Computed values

- a-InGaZnO (In:Ga:Zn = 3:1:2), In atom (bonded to 5 O; 3.70 Å from the defect) at an O vacancy (charge 0; the missing O was bonded to 2 In and 1 Ga; nearest metals In at 1.7 Å, In at 1.9 Å, Ga at 2.3 Å, In at 3.3 Å and In at 3.7 Å): r2SCAN (remark: such values missed their lab check, which had only other elements; a learned potential made the glass; it may ionize in a larger cell) ¹¹⁵In NMR quadrupolar coupling parameter C_Q -193 MHz, electric field gradient asymmetry parameter 0.21